Computed values

According to r2SCAN meta-GGA, the (110) facet of germanium monotelluride (P4/m) (thickness t = 13.8 Å) has a surface energy per unit area of 0.19 J/m^2.